[ωB97M-V without VV10//ωB97X-D3(BJ)] gaseous Te(OH)(OtBu), name: (tert-butoxo)(hydroxo)tellurium (remark: not checked against measurements): mean static electronic polarizability volume α′ = 14.7 Å³
[G0W0@ωB97X-D3(BJ)//ωB97X-D3(BJ)] gaseous TaCl4(OSiH3), name: tetrachloro(siloxo)tantalum (remark: not checked against measurements): vertical ionization energy from occupied level 7 (counted from the HOMO, degenerate levels as one) = 13.2 eV, vertical ionization energy from occupied level 8 (counted from the HOMO, degenerate levels as one) = 13.7 eV, vertical ionization energy from occupied level 9 (counted from the HOMO, degenerate levels as one) = 13.7 eV, vertical ionization energy from occupied level 10 (counted from the HOMO, degenerate levels as one) = 14.1 eV, vertical ionization energy from occupied level 11 (counted from the HOMO, degenerate levels as one) = 14.5 eV, vertical ionization energy from occupied level 12 (counted from the HOMO, degenerate levels as one) = 15.2 eV
[LAK on r2SCAN geometries] amorphous phase of In-Ga-Zn-O with 3:2:1 cation stoichiometry, In atom (bonded to 5 O; 3.45 Å from the defect) at an O vacancy (charge +2; the missing O was bonded to 1 In and 2 Ga; nearest metals In at 2.3 Å, Ga at 2.3 Å, Ga at 2.4 Å, In at 2.9 Å and In at 3.4 Å) (remark: such values missed their lab check, which had only other elements; a learned potential made the glass; includes a lasting rearrangement of the glass): indium-115 quadrupolar coupling C_Q = 217 MHz
[r2SCAN+rVV10] clean (1̄11) surface of ZrO₂ in the monoclinic phase, band of the antisymmetric C-H stretch of CH3 bonded to Si (6 modes per cell) at the reacting site after the step SiMe3(NMe2) → SiMe3* + NMe2*, 1.3 nm² cell (remark: the product may have lower forms): average bond length for the stretching mode = 1.095 Å, Cartesian force constant of the bonded pair projected onto the bond axis = 29.9 eV/Å²
[HISS] one added water molecule, intact or split into two hydroxyls, in amorphous Ga-Zn oxide (Ga:Zn = 1:2), at a site beside a void where it rests at charge 0 as two hydroxyls, with O bonded to Ga at 1.86 Å, Ga at 1.88 Å, and O bonded to Zn at 2.01 Å, Zn at 2.06 Å, Zn at 2.07 Å, Fermi level at the conduction band minimum, against water vapour (remark: a learned potential made the glass; not checked against measurements, and a related check on crystals missed; without dispersion; one site in one model; includes a lasting rearrangement of the glass): formation energy of the defect in the 0 charge state = -1.43 eV
[HSE06 on r2SCAN geometries] GaAlAs₂ (P-4m2) doped with magnesium to 6.8×10²⁰ cm⁻³ (6.25% of the gallium sites), ordered alloy, periodic array of neutral dopants, at the undoped r2SCAN lattice, no spin-orbit coupling (remark: not checked against measurements): position of the Γ conduction-band minimum relative to E_c before doping = 0.051 eV, change with doping in the energy of the zone-centre valley relative to the conduction band edge = 0.039 eV, Γ→M conduction valley energy at fraction 0.94 relative to the conduction band edge (undoped host) = 0.254 eV, change on doping of the conduction-band valley energy at 0.94 from Γ to M relative to E_C = -0.008 eV
[r2SCAN+rVV10] ferroelectric orthorhombic (Pca2_1) Hf₀.₅Zr₀.₅O₂(111) sandwiched between short-circuited Rh(111) electrodes, 6 cation planes thick, ordered alloy, fcc Rh strained to fit the film, abrupt single-domain model, polarization counted from cubic fluorite, with 1 O added for each outermost cation at its top interface, polarized away from the top interface, at the interface that the polarization points away from (remark: not checked against measurements; the film reconstructed here): areal density of Zr(film)–Rh(electrode) contacts = 6.6 per nm², minimum d(Zr–Rh) across the interface (film Zr, electrode Rh) = 3.66 Å, average length of interfacial contacts between Zr atoms of the film and Rh atoms of the electrode = 3.74 Å
[HISS + transition-state theory with a kT/h prefactor] SiO₂ on Si(001), model 3, Si dangling bond (backed by three Si, a centre of the Pb family) near the interface, 0.9 Å into the Si from interface 1, total charge 0, reaction: Si-H + H′2 → Si-H′ + HH′ (remark: one path at one site in one model; the same calculation in HSE06 missed its lab check): lg(k_f/s⁻¹), ZPE-corrected, at 125 °C = -21.9, lg(k_f/s⁻¹), ZPE-corrected, at 400 °C = -7.4, log10(k_reverse [s⁻¹]) at 125 °C, incl. ZPE = -20.1, log10(k_reverse [s⁻¹]) at 400 °C, incl. ZPE = -6.4
[r2SCAN+rVV10] Fe/β-Si₃N₄(0001) (single adatom, clean surface) (remark: this method missed its lab check on metal adatoms; the surface is metastable, as it has a lower form): ΔE_ads from the free atom (negative = exothermic) = -4.831 eV
[rev-vdW-DF2] NO adsorbed on Ir(111) precovered with hexafluoroacetylacetonate at 1.9 per nm², 1.61 nm² cell, hfac: hexafluoroacetylacetonate: Bader net charge Q_ads = -0.47 e, ΔΦ (after minus before adsorption) = 0.01 eV, highest adsorbate normal-mode frequency (harmonic approximation) = 1474 cm⁻¹
[HSE06-D3(BJ) on r2SCAN+rVV10 geometries] WSSe (S-W-Se upward) sliding atop WSSe (Se-W-S upward) from AbA BcB to AbA CaC stacking, at -2% biaxial strain, sites lettered from the bottom, anions in capitals (remark: not checked against measurements): change in the potential step ΔV = V(vacuum above) − V(vacuum below) = 104.4 mV, half the magnitude of the change in 2D out-of-plane polarization on switching = 0.462 pC/m
[rev-vdW-DF2] a 4-atom Pt cluster on bare rutile TiO2(110), lowest form found, unreacted with the surface (remark: the same calculation in r2SCAN+rVV10 missed its lab check; the program warned about an electronic state; depends on the slab's thickness): cohesive energy per atom of the adsorbed cluster, including its bonding to the surface, vs. free atoms (positive = bound) = 4.00 eV
[harmonic transition-state theory on r2SCAN+rVV10//rev-vdW-DF2] reaction Ti(N(CH3)2)2Cl2* → Ti(N(CH3)2)2Cl* + Cl* on Si-terminated C54-TiSi2(111) precovered with 5.1 I per nm², 1.36 nm² cell (remark: the same calculation in rev-vdW-DF2 missed its lab check on clean surfaces' barriers; the barrier may be too high, as the path starts above the reactants' lowest state; the layer rearranges into a higher form than its reference, and a lower one may exist; may be too fast, as any rise to the separated fragments isn't counted): log10 of the rate constant of the forward reaction in s⁻¹ at 200 °C = 7.8, log10 of the rate constant of the forward reaction in s⁻¹ at 300 °C = 8.5, log10 of the rate constant of the forward reaction in s⁻¹ at 400 °C = 9.0
[LAK on r2SCAN geometries] amorphous Ga-Zn-O with Ga:Zn = 2:1, H atom (neighbours Ga at 1.86 Å (which has 4 O); nearest O at 2.43 and 2.44 Å; H at 0.922 Å) at an O vacancy holding two H (charge +1; as H2; the missing O was bonded to 2 Ga and 2 Zn; nearest metals Ga at 2.2 Å, Ga at 2.3 Å, Zn at 2.3 Å, Zn at 2.4 Å and Zn at 3.4 Å) (remark: a learned potential made the glass; this form is never the stable one in HSE06): site-projected s spin magnetisation (PAW sphere) = 0.061 electrons
[r²SCAN] amorphous Ga-Zn-O with Ga:Zn = 1:5, O atom (bonded to 1 Ga and 3 Zn; 3.60 Å from the defect) at an O vacancy holding one H (charge -1; as H on metal; the missing O was bonded to 4 Zn; nearest metals Zn at 1.6 Å, Zn at 1.8 Å, Zn at 2.1 Å, Zn at 2.3 Å and Zn at 3.1 Å) (remark: not checked against measurements; a learned potential made the glass; it may ionize in a larger cell; metals trap two of the electrons, and in HSE06 such forms are almost never as stable as charge +1; without the cell's charged background, about 0.2 eV higher per unit of positive charge; with the core hole its sign may differ): initial-state O 1s core-level shift (CLS) from the mean O binding energy in the defect-free film = 0.23 eV, O 1s binding energy shift without final-state effects, relative to the same atom in the absence of the defect = -0.58 eV
[rev-vdW-DF2//r2SCAN+rVV10] ZnF₂(110) plus one ZnF₂ unit, ligand transfer F* + TiCl4 → Cl* + TiFCl3, which hands Cl to the added Zn atom (originally bonded to 5 F), 1.65 nm² cell (remark: not checked against measurements): ΔE_min of the bound states found relative to the separated reactants = -1.63 eV
[r²SCAN] Ti₂AlN (No. 194), one O atom captured by the Ti monovacancy, O next to 3 Al and 1 Ti: lowest of the three local vibrational mode energies of O (host atoms fixed) = 42 meV, O LVM energy (middle of 3 modes, fixed host) = 67 meV, energy of the highest of the three local vibrational modes of O in a frozen host lattice = 67 meV
[RPBE ΔSCF on r2SCAN+rVV10 geometries] clean (111) surface of platinum, C atom (in C2H5Ga; bonded to 2 H, C and Ga) of reacted GaEt3 (split into C2H5Ga (on Pt) and 2 × C2H5 (on Pt)), coverage 0.94 per nm² (remark: not checked against measurements; other products may be lower): core-level C 1s binding-energy shift (relative to C bonded to 2 H, C and Ga in gaseous GaEt3, after adding the adsorbate-free surface's work function) = -0.13 eV
[r2SCAN ΔSCF on HSE06 geometries] Ge(001)–HfO₂ interface, Hf atom (bonded to 7 O at 1.97 to 2.82 Å and 1 Cl at 3.03 Å; bonded to the added Cl; 2.0 Å into the amorphous HfO2 from the interface) at a Ge dangling bond (backed by three Ge) with added Cl (charge 0; 0.2 Å into the amorphous HfO2 from the interface) in a stack (remark: atoms' shifts narrowly missed their lab check; one small model of the interface; includes a wider rearrangement of the stack; the frozen core made Hf's shifts 21% too large in test molecules): ΔBE(Hf 4f) vs. the interior mean of defect-free amorphous HfO₂ = 0.56 eV
[DD-PBE0 on HSE06 geometries] HfO2 (Pca21), La on Hf's site next to Ta on Hf's site, charge +1, spin 1/2, about C1 symmetry, nucleus: Hf with 7 O at 2.03 to 2.28 Å, 4.0 Å from the atom with the most spin (remark: a lower, rearranged state exists; the electron may be partly the host's own; the isotropic part lacks core polarization): isotropic component of the ¹⁷⁷Hf hyperfine tensor = 13.4 MHz, ¹⁷⁷Hf dipolar HFC A_dip (A∥ = A_iso + 2A_dip) = 5.07 MHz
[HSE06] wurtzite GaN (No. 186), complex of the F interstitial and a Zn substitutional on Ga (Fᵢ–Zn_Ga), charge -1, spin 1/2, about Cs symmetry, nucleus: Ga with 4 N at 1.95 to 1.96 Å, 2.68 Å from the atom with the most spin (remark: the isotropic part lacks core polarization): principal value of A(⁶⁹Ga) closest to zero = -26.0 MHz, middle principal value of A(⁶⁹Ga) by magnitude = -27.8 MHz, ⁶⁹Ga A-tensor eigenvalue of largest magnitude = -28.8 MHz
[r2SCAN+rVV10//rev-vdW-DF2] *Ti(CH₃)Cl → *Ti(CH₃) + *Cl on the Si/Ti-terminated Ti₅Si₃(0001) facet (remark: this method puts whole depositions too far uphill; run without spin, with rev-vdW-DF2's change with spin added; the program warned about an electronic state): energy change of the surface reaction, each species adsorbed on its own = -0.42 eV
[PBEsol] Ca-doped layered hexagonal ZnS (4.17% of cation sites, layers held flat), stress-free, one quasi-random Zn46Ca2S48 cell (remark: not checked against measurements): total energy difference with respect to the wurtzite phase = 310.0 meV per formula unit
[r²SCAN] MgZn₃Se₄ (No. 215), Bi substitutional on Mg (Bi_Mg), an ordered alloy (remark: this charge state isn't settled): Bader charge of the Bi atom in charge state +2 = 1.11 e